Computed values

Formula & Space group & Case & Theory & Remark & Result \\
\hline
Mg2Ta2O7 & C2/m, #12 & - & HSE06+BSE & - & median of the energy distribution of optical transitions 9.015 eV \\
C4H20Cl6Ir2O6 & P-1, #2 & - & r2SCAN+D3(BJ) & doubtful & CBM effective mass 3.99 m₀ \\
CrAsS4 & - & sheet & r²SCAN & - & maximum local spin moment 2.521 Bohr magnetons \\
Ti8Fe6IrPt & I4/mmm & - & r2SCAN+rVV10 & - & electronic density of states near the Fermi level (within about 0.4 eV) 0.702 states/eV per atom \\
hexagonal Co2Ge & P63/mmc & - & LAK & - & electronic density of states near the Fermi level (within about 0.2 eV) 0.823 states/eV per atom \\
Pd5CuP & P4/mmm & - & SevenNet-l3i5 (machine-learned potential) & without LO-TO splitting & ω_max(Γ) 315 cm⁻¹ \\
Sc2TiO & P63/mmc & -1% biaxial strain in the (0001) plane & SevenNet-l3i5 (machine-learned potential) & - & volume 16 Å³ per atom \\
C4H12Cl2CoN20 & P4nc, #104 & at 4 GPa & vdW-DF & doubtful & orientationally averaged effective hole mass (harmonic average) 1.301 m₀ \\